Computed values

## c-elemental silicon, interstitial Re atom (Re_i), net spin 1 μB at charge 0 and 2 μB at charge -1
HISS results
remark: the spin is unsure; such values missed their lab check
vertical photoionization energy (electron release from charge -1): 0.08 eV
vertical emission energy if radiative (hole capture at charge -1): 1.34 eV
vertical photoionization energy (hole release from charge 0): 1.39 eV

## m-hafnium(IV) oxide, interstitial F atom (F_i), net spin 2 μB at charge +1 and 1 μB at charge 0, in a metastable form at charge 0
HISS results
remark: the same atoms are lower as another defect; the host also self-traps holes; such values missed their lab check
vertical photoionization energy (hole release from charge +1): 2.84 eV

## indium gallium zinc oxide in #10, substitutional Cr impurity at the Ga site (Cr_Ga), with its cations ordered, net spin 2 μB at charge +1 and 3 μB at charge 0
r2SCAN results
remark: such energies were too low in their lab check
vertical photoionization energy (electron release from charge 0): 1.46 eV
vertical emission energy if radiative (hole capture at charge 0): 0.34 eV

## wurtzite GaN in P63mc, Ge on Ga's site next to interstitial H, net spin 1 μB at charge +1 and 0 μB at charge 0, in a metastable form at charge 0
r2SCAN results
remark: one charge is never the lowest (negative U); the pair isn't bound at some charges; such energies were too low in their lab check
vertical photoionization energy (electron release from charge 0): 1.23 eV
vertical emission energy if radiative (hole capture at charge 0): 1.14 eV

## α-Al2O3 in R-3c, Ru on Al's site, net spin 1 μB at charge -4 and 0 μB at charge -5
HSE06 results
remark: one charge is never the lowest (negative U); an unsure charge correction; such energies were too low in their lab check
vertical photoionization energy (electron release from charge -5): 1.88 eV
vertical emission energy if radiative (hole capture at charge -5): 6.23 eV

## hafnium zirconate in #7, Zr vacancy (V_Zr), net spin 0 μB at charge 0 and 1 μB at charge -1
DD-r2SCAN results
remark: the same atoms are lower as another defect; a lower electronic state was found; the host also self-traps holes; such values missed their lab check
vertical photoionization energy (hole release from charge 0): 6.03 eV

## zinc-blende SiGe in #216, interstitial B atom (B_i), an ordered alloy, net spin 0 μB at charge +1 and 1 μB at charge 0, in a metastable form at charge 0
DD-r2SCAN results
remark: one charge is never the lowest (negative U); such values missed their lab check
vertical photoionization energy (electron release from charge 0): 0.98 eV
vertical emission energy if radiative (hole capture at charge 0): 0.11 eV

## monoclinic gallium sesquioxide, substitutional C impurity at the O site (C_O), on the O site with 3 Ga neighbours at a mean 1.87 Å, net spin 1 μB at charge +5 and 0 μB at charge +4
HSE06 results
remark: it has rearranged away from the named sites; the same atoms are lower as another defect; an unsure charge correction; the host also self-traps holes; such energies were too low in their lab check
vertical photoionization energy (hole release from charge +5): 2.81 eV

## 4H-carborundum in #186, interstitial Ag atom (Ag_i), net spin 0 μB at charge +1 and 1 μB at charge 0
HSE06 results
remark: one charge is never the lowest (negative U); such energies were too low in their lab check
vertical photoionization energy (electron release from charge 0): 1.59 eV
vertical emission energy if radiative (hole capture at charge 0): 1.55 eV

## A-lanthanum sesquioxide, substitutional Zr impurity at the La site (Zr_La), net spin 1 μB at charge 0 and 0 μB at charge -1
r2SCAN results
remark: such energies were too low in their lab check
vertical photoionization energy (electron release from charge -1): 0.90 eV

## monoclinic zirconium(IV) oxide in #14, substitutional Re impurity at the Zr site (Re_Zr), net spin 2 μB at charge -1 and 1 μB at charge -2, in a metastable form at charge -1
HSE06 results
remark: one charge is never the lowest (negative U); the spin is unsure; such energies were too low in their lab check
vertical photoionization energy (electron release from charge -2): 1.48 eV

## α-quartz SiO2 in P3221, Os on Si's site, net spin 3 μB at charge -1 and 2 μB at charge -2, in a metastable form at charge -2
HISS results
remark: such values missed their lab check
vertical photoionization energy (electron release from charge -2): 1.91 eV
vertical emission energy if radiative (hole capture at charge -2): 7.06 eV

## diamond-cubic germanium, Fe at a substitutional site (Fe_Ge), net spin 5 μB at charge -1 and 4 μB at charge -2
DD-r2SCAN results
remark: such values missed their lab check
vertical photoionization energy (electron release from charge -2): 0.14 eV
vertical emission energy if radiative (hole capture at charge -2): 0.57 eV
vertical photoionization energy (hole release from charge -1): 0.66 eV

## beta-trisilicon tetranitride, substitutional C impurity at the Si site adjacent to an interstitial H atom (C_Si–H_i), net spin 0 μB at charge -1 and 1 μB at charge -2
r2SCAN results
remark: it has rearranged away from the named sites; one charge is never the lowest (negative U); such energies were too low in their lab check
vertical photoionization energy (electron release from charge -2): 2.78 eV
vertical emission energy if radiative (hole capture at charge -2): 2.21 eV

## carbon in #227, Sb at a substitutional site (Sb_C), net spin 0 μB at charge +1 and 1 μB at charge 0
r2SCAN results
remark: one charge would lose its carrier to a band; depends on the cell's size; such energies were too low in their lab check
vertical photoionization energy (electron release from charge 0): 0.08 eV
vertical emission energy if radiative (hole capture at charge 0): 4.28 eV